When TlAc$_3$O$_6$ (Cmc2$_1$, No. 36) is calculated with GW (G0W0 from r²SCAN), the computed band gap E$_g$ is 3.37 eV.

When the Pd$_3$CuGa(311) surface (Cmmm, No. 65) is calculated with r2SCAN, the work function is 4.67 eV.

When TbCd$_2$Sn (P4/mmm, No. 123) is calculated with r²SCAN+rVV10 (remark: 4f moments left out), the total magnetic moment per atom is 0.00 μB/atom.

When Cr$_7$(PO$_4$)$_6$ (P$\bar{1}$, No. 2) is calculated with r²SCAN+U, the shear modulus is 69 GPa and the Young's modulus (Y) is 178 GPa.

When the point defect $\mathrm{V_{Ag}}$ in silver plumbite (Ag$_2$PbO$_2$) (C2/c, No. 15) is calculated with the study of a defect (r²SCAN+rVV10, against HSE06's band edges), the defect formation energy at mid-gap under the most favorable growth conditions is 0.83 eV.

We ran HSE06+D3 on silver tricyanomethanide (AgC$_4$N$_3$) (Ima2, No. 46) and found that its cell volume per atom is 15.5 Å³ per atom.

When ordered ZnSe$_{0.2}$S$_{0.8}$ (I$\bar{4}$, No. 82) is calculated with r2SCAN, the conduction-band effective mass is 0.19 m_0.

When Sc$_3$Ir$_4$Ga$_8$ (Fm$\bar{3}$m, No. 225) is calculated with r2SCAN, the shear modulus is 64 GPa and the Young's modulus (Y) is 169 GPa.

We ran r²SCANh on bismuth metasilicate (Bi$_2$SiO$_5$) (Cmc2$_1$, No. 36) and found that its E$_f$ is -1.97 eV atom⁻¹.

We ran HSE06+D3 on CdZn$_2$Se$_3$ (Cc, No. 9) and found that its computed lowest direct bandgap is 2.13 eV, its computed E$_{gap}$ with SO coupling is 2.00 eV, its density is 5.56 g cm⁻³ and its energy relative to competing phases is 6 meV atom⁻¹.

We ran r²SCANh on Mg3NiO4 (Pm-3m) and found that its largest atomic magnetic moment is 1.64 Bohr magnetons, its saturation magnetisation μ_0M_s is 0.00 T and its ferromagnetic stabilization energy relative to the lowest competing magnetic order is -154 meV per magnetic atom.

When Er(OH)Se (P2$_1$/m, No. 11) is calculated with HSE06 (remark: 4f levels left out), the computed lowest direct bandgap is 3.77 eV.

When SrWN$_3$ (C2/c, No. 15) is calculated with r2SCAN, the bulk modulus B is 88 GPa.

When AgCuMgSiTe4 (I-4) is calculated with r²SCAN+rVV10, the density is 5.26 g cm⁻³, the energy relative to competing phases is 28 meV atom⁻¹ and the cohesive energy per atom is 3.30 eV atom⁻¹.

We ran r2SCAN on potassium pentavanadate (K$_3$V$_5$O$_{14}$) (P31m, No. 157) and found that its self-trapped electron level depth is 1.19 eV and its self-trapping energy E$_{ST}$ for electrons is 0.52 eV.

We ran r²SCAN+U on the CaBi$_6$V$_4$O$_{20}$(010) surface (P$\bar{1}$, No. 2) and found that its energy of adsorption of NH$_3$ at a metal or metalloid ion site is -1.00 eV.